Simulation summary

Calculations on Ti2SiBiTe2 (P-4m2) with LDA yield a frequency of the lowest Γ-point optical mode (negative values denote imaginary frequencies) of 69.31 cm^-1.